DFT results

## Ruddlesden-Popper phase Sr4Zr3O10, pseudomorphic (001) layer, equibiaxial strain -2%, crystal symmetry P21/c
r²SCAN+rVV10 results
remark: not checked against measurements; the Ruddlesden-Popper cell can't hold tilts that may lower it
ECoN(Zr): 6
largest Zr displacement magnitude u_max from ideal positions: 0.08 Å
largest O displacement magnitude u_max from ideal positions: 0.49 Å

## antipolar orthorhombic (Pbca) ZrO2, clamped to the polar phase's (101) plane at 0% biaxial strain, in its own lowest orientation
r²SCAN+rVV10 results
ECN of Zr: 6.9
average length of bonds to Zr: 2.152 Å
ECN of O: 3.5
average length of bonds to O: 2.150 Å